First-principles data

La11Co4Ge6 (C2/m)
functional: DFT-r2SCAN
La 5d projected DOS at the Fermi level (states/eV per La atom): 0.47
La 4f projected DOS at the Fermi level (states/eV per La atom): 0.049
Co 3d projected DOS at the Fermi level (states/eV per Co atom): 0.51
Ge 4s projected DOS at the Fermi level (states/eV per Ge atom): 0.005
Ge 4p projected DOS at the Fermi level (states/eV per Ge atom): 0.19

Ba7Ga(BO3)6 (R-3)
functional: DFT-r2SCAN
calculated energy gap for the semiconducting spin direction: 5.09 eV

LaRh4O8 (R-3m)
functional: DFT-r2SCAN
free-carrier plasma energy without interband screening: 0.59 eV
lowest unscreened intraband plasma energy over electric-field directions: 0.07 eV
lowest plasmon energy: 9.73 eV
solar absorptance at zero transmittance: 79 %
luminous transmittance T_lum for a 10 nm thin film: 79 %
energy width ΔE of the hyperbolic window: 0.09 eV

Sc4NiRh2Zn (R-3m)
functional: DFT-r2SCAN
Zn 3d PDOS per atom integrated over occupied states: 9.9
occupied Zn 3d band centre relative to EF: -7.52 eV

Li3TmBi2Se6 (C2/m)
functional: DFT-r2SCAN
remark: 4f levels left out
energy above hull (E_hull): 6 meV/atom
ρ_calc: 6.30 g cm⁻³
spin-orbit-corrected formation energy per atom: -1.149 eV/atom

NpCl2F (Cm)
functional: r2SCAN+rVV10 shifted to the HSE06 gap
RI (589 nm, ⊥ bc plane): 1.81
refractive index nb at 589 nm: 1.86
refractive index along the c axis at 589 nm: 1.86

Ti8MnCu3 (P4/mmm)
functional: DFT-r2SCAN
L*: 82
a* coordinate in CIELAB color space: -2
colour coordinate b*: 5
C*ab: 5

LiZn3F8 (Cm)
functional: DFT-r2SCAN
enthalpy of formation: -2.42 eV/atom